Computed values

DFT-LDA run on FeNi3Ga12 (Amm2) finished: average DOS within approximately ±0.4 eV of the Fermi level = 0.371 states/eV per atom
GGA-PBEsol run on Fe2Co3Pd3 (P-1) finished: average DOS within approximately ±0.4 eV of the Fermi level = 1.049 states/eV per atom, DOS spin polarization near EF = -65.65 %, largest local spin magnetic moment μ_spin = 2.777 Bohr magnetons
GGA-PBEsol run on Ti4NbN4 (I4/m) finished: average DOS within approximately ±0.4 eV of the Fermi level = 0.445 states/eV per atom
HSE run on CV2 (P-3m1), vanadium-site yttrium, on 1 of 18 sublattice sites finished: average DOS within approximately ±0.4 eV of the Fermi level = 0.394 states/eV per atom
HSE run on Au7In6Sn2 (R3), Zn substituting for In (11-fold site), 1 in 12 finished: average DOS within approximately ±0.4 eV of the Fermi level = 0.306 states/eV per atom
rev-vdW-DF2 run on Ta2Mo (I4/mmm), neutral H interstitial, 27-atom cell finished: average DOS within approximately ±0.4 eV of the Fermi level = 0.847 states/eV per atom
r²SCAN run on YSc2PtGa3Ge2 (Amm2), neutral hydrogen interstitial, simulation box of 36 atoms finished: average DOS within approximately ±0.4 eV of the Fermi level = 0.387 states/eV per atom
rVV10 run on TaMo3S4Se4 (P1), P substituting for Se (site 3 of 4), 1 in 8 finished: average DOS within approximately ±0.4 eV of the Fermi level = 0.456 states/eV per atom
HSE run on Y5Rh2Au (Fmmm) finished: average DOS within approximately ±0.4 eV of the Fermi level = 0.668 states/eV per atom
r²SCAN+rVV10 run on Mg2IrZn2 (C2/c), zinc-site gold, on 1 of 12 sublattice sites finished: average DOS within approximately ±0.4 eV of the Fermi level = 0.316 states/eV per atom
optPBE-vdW run on MgSc5Cu6 (Immm) finished: average DOS within approximately ±0.4 eV of the Fermi level = 0.736 states/eV per atom
HISS run on ordered Sn0.5Si2Ge1.5C (Cm) finished: average DOS within approximately ±0.4 eV of the Fermi level = 0.100 states/eV per atom
r²SCAN+rVV10 run on Ni2InBi3 (P42/mcm) finished: average DOS within approximately ±0.4 eV of the Fermi level = 0.505 states/eV per atom
optB88-vdW run on TaMoC2 (P-6), neutral tantalum vacancy (site 2 of 3), simulation box of 36 atoms finished: average DOS within approximately ±0.4 eV of the Fermi level = 0.393 states/eV per atom
vdW-DF-C09 run on HfZr2PtAu2Al3 (Amm2), Ag substituting for Au, 12.5% Ag finished: average DOS within approximately ±0.4 eV of the Fermi level = 0.453 states/eV per atom
BLYP run on delta-Pd2Al3 finished: average DOS within approximately ±0.4 eV of the Fermi level = 0.236 states/eV per atom
SG4 run on cubic Laves phase NbCr2, niobium-site copper, on 1 of 8 sublattice sites finished: average DOS within approximately ±0.4 eV of the Fermi level = 0.919 states/eV per atom
DFT-LDA run on NaCl-type InP, indium-site yttrium, on 1 of 16 sublattice sites finished: average DOS within approximately ±0.4 eV of the Fermi level = 0.500 states/eV per atom
OFR2 run on Ti8C4NO3 (R-3m), neutral Ti vacancy (next to 3 C, 1 N and 2 O), 32-atom cell finished: average DOS within approximately ±0.4 eV of the Fermi level = 0.346 states/eV per atom
vdW-DF-cx run on Hf2FeSi2 (C2/m), neutral Hf vacancy (10-fold site), 30-atom cell finished: average DOS within approximately ±0.4 eV of the Fermi level = 0.619 states/eV per atom
TM run on NbMo5Pt2 (P-4m2), platinum-site palladium, on 1 of 8 sublattice sites finished: average DOS within approximately ±0.4 eV of the Fermi level = 1.060 states/eV per atom
HSE run on Sr2PtAuAl12 (I4/mmm) finished: average DOS within approximately ±0.4 eV of the Fermi level = 0.213 states/eV per atom, highest phonon frequency at q = 0 for the cell used in the calculation = 393.7 cm⁻¹, alloy formation enthalpy from the P4/mmm parent compounds SrPtAl6 and SrAuAl6 = -7.705 meV per atom
GGA-PBEsol run on ScPd5Si (P4/mmm), silicon-site nickel, on 1 of 4 sublattice sites finished: average DOS within approximately ±0.4 eV of the Fermi level = 0.570 states/eV per atom, DOS spin polarization near EF = -9.53 %, M_tot per cell = 0.692 Bohr magnetons, largest local spin magnetic moment μ_spin = 0.456 Bohr magnetons
mBEEF run on ordered Ga1.5Al0.5NAs (Cm), neutral aluminum self-interstitial, simulation box of 32 atoms finished: average DOS within approximately ±0.4 eV of the Fermi level = 0.117 states/eV per atom